{"compound": "PbSi3Ge4", "space_group": "Amm2", "system": "+2.25% shear strain between [001] and [010]", "method": "PET-OMat-S+D3(BJ) (machine-learned potential)", "strain energy per atom [meV per atom]": 1.742, "shear stress [GPa]": 1.045}